With r2SCAN meta-GGA, we obtain for TiWSi2O8 (space group Pmm2) (2/2 superlattice) a volume of 9 Å³/atom. Calculations on TiTaRuCo3 (space group R3m) with r2SCAN+rVV10 (remark: doubtful: it includes the strain energy of another functional's geometry) yield an energy of formation of -0.1 eV/atom.